First-principles data

Q: What does HISS give for ordered CdS0.5Se0.5 in I41/amd (-0.75% (001) biaxial strain)?
A: The theoretical bandgap energy is 1.00 eV.